DFT results

gas-phase reaction Co(SiCl3)(CO)4 → Co(CO)4 + SiCl3 / PBE0-D3(BJ) / Co-L bond length in the reactant (L = leaving ligand, bound through Si) 2.268 Å / total bond order to the leaving ligand (Wiberg-Mayer analysis) 0.49 / relaxed force constant of the bond that breaks 153 N/m / Bader charge of the leaving ligand in the reactant 0.08 e / bond snapping energy (electronic, unrelaxed fragments) 257 kJ mol⁻¹